formula	space group	system	theory	remark	result
trigonal IrPdRu	P3m1	(11-20) surface plane, 8.1 Å slab	LDA	-	work function 4.8 eV
FeF2	-	(001) film, about 10 Å thick	r2SCAN	not the ground state	max. atomic spin moment m_s 3.711 μB
Co2Ni2Pt	-	slab model of the (10-11) surface, approximately 9 Å thick, indexed in the ordered unit cell, with Fe on the outermost Co sites	HSE06	-	work function 4.3 eV
tetragonal AlCu2Te4Zn	I-42m	V_Cu⁰ center, relative to the pure elements, supercell of 32 atoms	r2SCAN	-	ΔE_f 0.9 eV
La2Y2Hf3	Amm2	-	PET-OMAD-S (machine-learned potential)	-	highest phonon frequency at q = 0 for the cell used in the calculation 137.4 1/cm; ΔE_mix vs. I4/mmm Y4Hf3 and I4/mmm La4Hf3 54.63 meV atom⁻¹
monoclinic As2Au4Ba	C2/m	(100) surface plane, 8.0 Å slab	HISS	doubtful: it includes the strain energy of another functional's geometry	γ_surf 0.3 J/m2
monoclinic Au2Cu4La3	C2/m	V_Au⁰ center, relative to the pure elements, supercell of 27 atoms	HSE06	doubtful: it includes the strain energy of another functional's geometry	ΔE_f 1.8 eV
tetragonal HfRuSc4	P4/mmm	(110) surface plane, 4.5 Å slab	HSE06	doubtful: it includes the strain energy of another functional's geometry	γ_surf 1.4 J/m2